monoclinic zirconia, C<sub>O</sub>-V<sub>O</sub> by HSE (remark: shallow levels aren't counted) -> minimum stable defect charge q -2 e
baddeleyite-type hafnium oxide, N<sub>O</sub>-Li<sub>i</sub> by HSE (remark: some electrons of N_O–Li_i(-2) may be the host's own; shallow levels aren't counted) -> minimum stable defect charge q -2 e